Calculated properties

Task: estimate the r2SCAN+rVV10 result for Ba2Mn2Sb2O (P63/mmc) (at 300 K).
Answer: frequency ω at which the normalized cumulative κL of 100 nm grains reaches 50% 60 cm⁻¹ and frequency ω at which the normalized cumulative κL of 100 nm grains reaches 90% 98 cm⁻¹

Task: estimate the r2SCAN+U result for BaCaFeF7 (barium calcium iron fluoride) (P2/c) (at 300 K).
Answer: frequency ω at which the normalized cumulative κL of 100 nm grains reaches 50% 49 cm⁻¹ and frequency ω at which the normalized cumulative κL of 100 nm grains reaches 90% 290 cm⁻¹

Task: estimate the r2SCAN+U result for CuMgCoF6 (copper magnesium cobalt fluoride) (C2/c) (at 600 K).
Answer: frequency ω at which the normalized cumulative κL of 100 nm grains reaches 50% 82 cm⁻¹ and frequency ω at which the normalized cumulative κL of 100 nm grains reaches 90% 256 cm⁻¹

Q: What does r²SCAN give for scheelite-type yttrium orthovanadate (at 300 K)?
A: The frequency ω at which the normalized cumulative κL of 100 nm grains reaches 50% is 105 cm⁻¹ and the frequency ω at which the normalized cumulative κL of 100 nm grains reaches 90% is 278 cm⁻¹.

Task: estimate the r²SCAN result for Ca2Hf3S8 (calcium hafnium sulfide) (C2/m) (at 600 K).
Answer: frequency ω at which the normalized cumulative κL of 100 nm grains reaches 50% 42 cm⁻¹ and frequency ω at which the normalized cumulative κL of 100 nm grains reaches 90% 117 cm⁻¹

Task: estimate the r²SCAN result for natrotantite (Na2Ta4O11) (at 300 K).
Answer: frequency ω at which the normalized cumulative κL of 100 nm grains reaches 50% 78 cm⁻¹ and frequency ω at which the normalized cumulative κL of 100 nm grains reaches 90% 363 cm⁻¹

Task: estimate the r²SCAN result for CuAlF6 (copper aluminum fluoride) (R-3) (at 300 K).
Answer: frequency ω at which the normalized cumulative κL of 100 nm grains reaches 50% 116 cm⁻¹ and frequency ω at which the normalized cumulative κL of 100 nm grains reaches 90% 290 cm⁻¹

Task: estimate the r²SCAN result for orthorhombic Tb2TiO5 (at 600 K).
Answer: frequency ω at which the normalized cumulative κL of 100 nm grains reaches 50% 66 cm⁻¹ and frequency ω at which the normalized cumulative κL of 100 nm grains reaches 90% 313 cm⁻¹

Q: What does r2SCAN+U give for Ba2Zn2Ga2Cr7Sn2O22 (P-3m1) (at 600 K)?
A: The frequency ω at which the normalized cumulative κL of 100 nm grains reaches 50% is 75 cm⁻¹ and the frequency ω at which the normalized cumulative κL of 100 nm grains reaches 90% is 322 cm⁻¹.

Task: estimate the r2SCAN+rVV10 result for CaCl2-type calcium bromide (Pnnm) (at 300 K).
Answer: frequency ω at which the normalized cumulative κL of 100 nm grains reaches 50% 55 cm⁻¹ and frequency ω at which the normalized cumulative κL of 100 nm grains reaches 90% 136 cm⁻¹

Task: estimate the r²SCAN result for Ca3SeO6 (R-3) (at 600 K).
Answer: frequency ω at which the normalized cumulative κL of 100 nm grains reaches 50% 83 cm⁻¹ and frequency ω at which the normalized cumulative κL of 100 nm grains reaches 90% 182 cm⁻¹

Q: What does r²SCAN give for MgSc2O4 (magnesium scandium oxide) (Fd-3m) (at 300 K)?
A: The frequency ω at which the normalized cumulative κL of 100 nm grains reaches 50% is 123 cm⁻¹ and the frequency ω at which the normalized cumulative κL of 100 nm grains reaches 90% is 326 cm⁻¹.